Simulation summary

SbIn (Pm-3m, No. 221), on the lattice of RhIn by revPBE => DOS within ~0.2 eV of EF 0.407 states/eV per atom, mean magnitude of the group velocity on the Fermi surface 16.01 10⁵ m/s
MgNi2Ta2O8 (C2/c, No. 15) by DFT-r2SCAN => largest local magnetic moment (spin contribution) 1.660 μ_B
FeSbAs (Pmn21), +0.5% biaxial strain in the (001) plane by PET-OMAD-S (machine-learned potential) => E_strain 0.738 meV per atom, average in-plane normal stress (+ tensile, − compressive) 1.370 GPa
PdGe2 (Cmce) by DFT-PBEsol => E_form -0.3 eV per atom